B1 cadmium selenide / HSE06 / calculated widest gap in the density of states around E_F: 0.348 eV / calculated E_LUMO − E_HOMO: 0.348 eV [experiment: CdSe (phase not stated): band gap = 1.7 eV (bulk macrocrystals)]
Rb3RhH6 [Fm-3m] / HSE06 / calculated widest gap in the density of states around E_F: 4.530 eV / calculated E_LUMO − E_HOMO: 4.530 eV
tetragonal Ag₂BeI₄ [I-42m], point defect Br(I), x_Br = 12.5% / DD-RSH-CAM / calculated widest gap in the density of states around E_F: 4.606 eV / calculated E_LUMO − E_HOMO: 4.606 eV
Ga6PAs4Sb [Pmm2] / MS0 / calculated widest gap in the density of states around E_F: 0.578 eV / calculated E_LUMO − E_HOMO: 0.578 eV